At the harmonic transition-state theory on optB88-vdW//rev-vdW-DF2 level, the elementary step CH3OH* → CH3* + OH* over Ru(10-15) at a PhEt precoverage of 1.8 per nm² (1.69 nm² cell, PhEt: ethylbenzene) (remark: the same calculation in rev-vdW-DF2 missed its lab check on clean surfaces' barriers; only an estimate, as no saddle converged) shows a base-10 logarithm of the forward reaction rate constant in s⁻¹ at 200 °C of -1.7, a base-10 logarithm of the forward reaction rate constant in s⁻¹ at 300 °C of 0.9, a base-10 logarithm of the forward reaction rate constant in s⁻¹ at 400 °C of 2.8, a log10 of the site-normalized backward rate constant in s⁻¹ at unit coverages, 300 °C of -10.4 and a log10 of the reactive sticking probability at 300 °C, assuming no blocking by the layer of -9.2.

According to harmonic transition-state theory on RPBE//rev-vdW-DF2, N2H4* dissociation to NH2NH* and H* on the Ir(111) surface with 1.9 preadsorbed EtCp ligands per nm² (slab cell with a surface area of 1.61 nm²) has a base-10 logarithm of the forward reaction rate constant in s⁻¹ at 200 °C of 2.8, a base-10 logarithm of the forward reaction rate constant in s⁻¹ at 300 °C of 4.4, a base-10 logarithm of the forward reaction rate constant in s⁻¹ at 400 °C of 5.5 and a log10 of the site-normalized backward rate constant in s⁻¹ at unit coverages, 300 °C of 2.4.

At the harmonic transition-state theory on rev-vdW-DF2 level, the reaction Rh(Cp)* → Rh(cyclo[CCHCHCHCH])* + H* on Rh(100) (remark: this method missed its lab check on barriers) shows a base-10 logarithm of the forward reaction rate constant in s⁻¹ at 200 °C of 5.6, a base-10 logarithm of the forward reaction rate constant in s⁻¹ at 300 °C of 6.8 and a base-10 logarithm of the forward reaction rate constant in s⁻¹ at 400 °C of 7.6.

According to harmonic transition-state theory on r2SCAN+rVV10//rev-vdW-DF2, the elementary step Al(N(CH3)2)3F(ads) → Al(N(CH3)2)2F(ads) + N(CH3)2(ads) on ZrAl3(110) (D0₂₃ structure, Al termination) (remark: the same calculation in rev-vdW-DF2 missed its lab check on barriers) has a base-10 logarithm of the forward reaction rate constant in s⁻¹ at 200 °C of 9.3, a base-10 logarithm of the forward reaction rate constant in s⁻¹ at 300 °C of 10.0, a base-10 logarithm of the forward reaction rate constant in s⁻¹ at 400 °C of 10.4 and a log10 of the site-normalized backward rate constant in s⁻¹ at unit coverages, 300 °C of -2.6.